compound, space group, case, functional, remark, result, experiment
CrVO4-III, -, temperature: 300, HSE06, without scattering by spins, lattice thermal conductivity in its best direction at 300 K by the Boltzmann equation in HSE06 29.96 W/(m K); mean lattice thermal conductivity with one isotope of each element at 300 K by the Boltzmann equation in HSE06 28.50 W/(m K); lattice thermal conductivity along a at 300 K by the Boltzmann equation in HSE06 29.96 W/(m K); lattice thermal conductivity along b at 300 K by the Boltzmann equation in HSE06 26.73 W/(m K); lattice thermal conductivity along c at 300 K by the Boltzmann equation in HSE06 28.37 W/(m K), -
La4AuTe3, Pm-3m, temperature: 300, HSE06, "without scattering by electrons; metallic, and in good metals electrons carry most of the heat; the lattice part leaves out scattering by electrons, so may be too high", lattice thermal conductivity in its best direction at 300 K by the Boltzmann equation in HSE06 7.89 W/(m K); mean lattice thermal conductivity with one isotope of each element at 300 K by the Boltzmann equation in HSE06 8.00 W/(m K); lattice thermal conductivity along a at 300 K by the Boltzmann equation in HSE06 7.89 W/(m K); lattice thermal conductivity along b at 300 K by the Boltzmann equation in HSE06 7.89 W/(m K); lattice thermal conductivity along c at 300 K by the Boltzmann equation in HSE06 7.89 W/(m K), -
half-Heusler TiCoSb, -, temperature: 300, HSE06, -, lattice thermal conductivity in its best direction at 300 K by the Boltzmann equation in HSE06 26.87 W/(m K); mean lattice thermal conductivity with one isotope of each element at 300 K by the Boltzmann equation in HSE06 27.55 W/(m K); share of the heat-carrying phonons' scattering that is by four-phonon collisions at 300 K by the Boltzmann equation in HSE06 3.0 %; free path beyond which half of the heat is carried at 300 K by the Boltzmann equation in HSE06 83.2 nm; lattice thermal conductivity along a at 300 K by the Boltzmann equation in HSE06 26.87 W/(m K); lattice thermal conductivity along b at 300 K by the Boltzmann equation in HSE06 26.87 W/(m K), "thermal conductivity 24 W/(m K) (half-Heusler, 298 K)"
AgZn2InTe4, I-4, "temperature: 300, grain: 20", HSE06, -, lattice thermal conductivity in its best direction at 300 K by the Boltzmann equation in HSE06 4.42 W/(m K); mean lattice thermal conductivity with one isotope of each element at 300 K by the Boltzmann equation in HSE06 4.43 W/(m K); share of the heat-carrying phonons' scattering that is by four-phonon collisions at 300 K by the Boltzmann equation in HSE06 19.2 %; free path beyond which half of the heat is carried at 300 K by the Boltzmann equation in HSE06 172.2 nm; lattice thermal conductivity along a at 300 K by the Boltzmann equation in HSE06 4.42 W/(m K); lattice thermal conductivity along b at 300 K by the Boltzmann equation in HSE06 4.42 W/(m K), -
Ba2SrY2Cu2PtO10, C2/m, temperature: 300, HSE06, without scattering by spins, lattice thermal conductivity in its best direction at 300 K by the Boltzmann equation in HSE06 3.89 W/(m K); mean lattice thermal conductivity with one isotope of each element at 300 K by the Boltzmann equation in HSE06 3.40 W/(m K); lattice thermal conductivity along a at 300 K by the Boltzmann equation in HSE06 3.20 W/(m K); lattice thermal conductivity along b at 300 K by the Boltzmann equation in HSE06 3.89 W/(m K); lattice thermal conductivity along c at 300 K by the Boltzmann equation in HSE06 3.40 W/(m K), -
β-NaFeO2-type LiInS2, -, temperature: 300, HSE06, -, lattice thermal conductivity in its best direction at 300 K by the Boltzmann equation in HSE06 7.51 W/(m K); mean lattice thermal conductivity with one isotope of each element at 300 K by the Boltzmann equation in HSE06 6.68 W/(m K); share of the heat-carrying phonons' scattering that is by four-phonon collisions at 300 K by the Boltzmann equation in HSE06 10.9 %; free path beyond which half of the heat is carried at 300 K by the Boltzmann equation in HSE06 90.9 nm; lattice thermal conductivity along a at 300 K by the Boltzmann equation in HSE06 6.33 W/(m K); lattice thermal conductivity along b at 300 K by the Boltzmann equation in HSE06 6.06 W/(m K), thermal conductivity 0.076 W/(cm K)
Ga2Si2O7, P21/c, -, HSE06, -, lattice thermal conductivity in its best direction at 300 K by the Boltzmann equation in HSE06 11.01 W/(m K), -
CaCu2O2, Pnma, -, HSE06, -, lattice thermal conductivity in its best direction at 300 K by the Boltzmann equation in HSE06 3.70 W/(m K), -
MgAlO(BO3), Ccc2, -, HSE06, -, lattice thermal conductivity in its best direction at 300 K by the Boltzmann equation in HSE06 1.76 W/(m K), -
CaVO2, C2/m, temperature: 300, HSE06, without scattering by spins, lattice thermal conductivity in its best direction at 300 K by the Boltzmann equation in HSE06 22.42 W/(m K); mean lattice thermal conductivity with one isotope of each element at 300 K by the Boltzmann equation in HSE06 19.11 W/(m K); lattice thermal conductivity along a at 300 K by the Boltzmann equation in HSE06 18.25 W/(m K); lattice thermal conductivity along b at 300 K by the Boltzmann equation in HSE06 18.68 W/(m K); lattice thermal conductivity along c at 300 K by the Boltzmann equation in HSE06 21.74 W/(m K), -
GaGeO3, P-31m, temperature: 300, HSE06, -, lattice thermal conductivity in its best direction at 300 K by the Boltzmann equation in HSE06 28.71 W/(m K); mean lattice thermal conductivity with one isotope of each element at 300 K by the Boltzmann equation in HSE06 26.39 W/(m K); share of the heat-carrying phonons' scattering that is by four-phonon collisions at 300 K by the Boltzmann equation in HSE06 3.1 %; free path beyond which half of the heat is carried at 300 K by the Boltzmann equation in HSE06 187.8 nm; lattice thermal conductivity along a at 300 K by the Boltzmann equation in HSE06 28.71 W/(m K); lattice thermal conductivity along b at 300 K by the Boltzmann equation in HSE06 28.71 W/(m K), -
YZnAsO, P4/nmm, -, HSE06, -, lattice thermal conductivity in its best direction at 300 K by the Boltzmann equation in HSE06 6.55 W/(m K); rise in the lattice thermal conductivity in HSE06 at 300 K with one isotope of each element 0.5 %, -
ZnInAsTe, R3m, -, HSE06, -, lattice thermal conductivity in its best direction at 300 K by the Boltzmann equation in HSE06 13.29 W/(m K), -
stannite CuZn2GaSe4, I-42m, -, HSE06, -, lattice thermal conductivity in its best direction at 300 K by the Boltzmann equation in HSE06 9.22 W/(m K), -
Sr2Hf7O16, R-3, -, HSE06, -, lattice thermal conductivity in its best direction at 300 K by the Boltzmann equation in HSE06 6.30 W/(m K), -
ScB3O6, Ibam, temperature: 300, HSE06, -, lattice thermal conductivity in its best direction at 300 K by the Boltzmann equation in HSE06 9.38 W/(m K); mean lattice thermal conductivity with one isotope of each element at 300 K by the Boltzmann equation in HSE06 6.60 W/(m K); share of the heat-carrying phonons' scattering that is by four-phonon collisions at 300 K by the Boltzmann equation in HSE06 9.3 %; free path beyond which half of the heat is carried at 300 K by the Boltzmann equation in HSE06 12.1 nm; lattice thermal conductivity along a at 300 K by the Boltzmann equation in HSE06 4.89 W/(m K); lattice thermal conductivity along b at 300 K by the Boltzmann equation in HSE06 5.05 W/(m K), -
ilmenite-type LiAsO3, R-3, -, HSE06, -, lattice thermal conductivity in its best direction at 300 K by the Boltzmann equation in HSE06 30.31 W/(m K), -
LiAlSe2, Pna21, -, HSE06, -, lattice thermal conductivity in its best direction at 300 K by the Boltzmann equation in HSE06 9.52 W/(m K), -
AgZnGaSe3, Cm, -, HSE06, -, lattice thermal conductivity in its best direction at 300 K by the Boltzmann equation in HSE06 3.26 W/(m K), -
Ti(SeO3)2, P21/c, temperature: 300, HSE06, -, lattice thermal conductivity in its best direction at 300 K by the Boltzmann equation in HSE06 3.19 W/(m K); mean lattice thermal conductivity with one isotope of each element at 300 K by the Boltzmann equation in HSE06 2.48 W/(m K); share of the heat-carrying phonons' scattering that is by four-phonon collisions at 300 K by the Boltzmann equation in HSE06 25.1 %; free path beyond which half of the heat is carried at 300 K by the Boltzmann equation in HSE06 8.9 nm; lattice thermal conductivity along a at 300 K by the Boltzmann equation in HSE06 3.19 W/(m K); lattice thermal conductivity along b at 300 K by the Boltzmann equation in HSE06 2.01 W/(m K), -
MgTa4VO12, P1, temperature: 300, HSE06, without scattering by spins, lattice thermal conductivity in its best direction at 300 K by the Boltzmann equation in HSE06 9.44 W/(m K); mean lattice thermal conductivity with one isotope of each element at 300 K by the Boltzmann equation in HSE06 8.07 W/(m K); lattice thermal conductivity along a at 300 K by the Boltzmann equation in HSE06 8.30 W/(m K); lattice thermal conductivity along b at 300 K by the Boltzmann equation in HSE06 9.38 W/(m K); lattice thermal conductivity along c at 300 K by the Boltzmann equation in HSE06 6.57 W/(m K), -
Ga4TiO8, C2/m, temperature: 300, HSE06, -, lattice thermal conductivity in its best direction at 300 K by the Boltzmann equation in HSE06 16.79 W/(m K); mean lattice thermal conductivity with one isotope of each element at 300 K by the Boltzmann equation in HSE06 9.95 W/(m K); share of the heat-carrying phonons' scattering that is by four-phonon collisions at 300 K by the Boltzmann equation in HSE06 11.4 %; free path beyond which half of the heat is carried at 300 K by the Boltzmann equation in HSE06 32.4 nm; lattice thermal conductivity along a at 300 K by the Boltzmann equation in HSE06 5.14 W/(m K); lattice thermal conductivity along b at 300 K by the Boltzmann equation in HSE06 16.79 W/(m K), -